| Crystal | System | Method | Remark | I–H bond length [Å] | d(I–Hf_surf) [Å] | z − z(top heavy atom of the adsorbate-free surface) [Å] |
|---|---|---|---|---|---|---|
| hydroxylated (-111) surface of monoclinic HfO2 with 2.3 terminal and 2.3 bridging OH groups per nm² | I atom (bonded to H, and to Hf of the surface) of intact adsorbed HI, coverage 0.76 per nm² | r2SCAN+rVV10 | at best metastable, as a reacted form is lower | 1.63 | 3.34 | 1.4 |